a-InGaZnO₄ (cooling rate 3 K/ps), O atom (neighbours Zn at 1.88 Å (which has 4 O), Ga at 1.93 Å (5 O), Zn at 1.93 Å (4 O)), defect-free, melt-quenched sample 3
functional: r2SCAN meta-GGA
remark: not checked against measurements; a learned potential made the glass
initial-state O 1s core-level binding energy shift relative to the O average in the defect-free film: -0.35 eV